Computed values

Task: estimate the LAK result for K4MgP2 (space group R-3m).
Answer: theoretical density 1.60 g cm⁻³ and energy relative to competing phases 64 meV per atom

Task: estimate the r2SCAN+U result for InGaV2O6 (space group Ibca).
Answer: calculated lowest direct bandgap 1.49 eV

Task: estimate the r²SCAN result for TiW2Ni (space group P4/nmm) (no spin).
Answer: heat of formation -0.18 eV/atom

Q: What does r²SCAN give for CuZn3O3 (space group P4/nmm)?
A: The volume per atom is 11.6 Å^3/atom.

Task: estimate the r2SCAN+U result for Na3BiNi2O6 (space group C2/m).
Answer: bulk modulus B 111 GPa

Task: estimate the derived from the RPA on the spins' coupling (on r2SCAN+U's orbitals) result for ZnFeOCl3 (space group P21).
Answer: EFM − E_AFM for the lowest antiparallel configuration (RPA) 193 meV per magnetic atom

Task: estimate the r²SCAN result for K2O (space group Pnma).
Answer: bulk modulus B 29 GPa

Task: estimate the r2SCAN+rVV10 result for NaLiHgGe (space group P21/m).
Answer: magnetic moment 0.00 μ_B/atom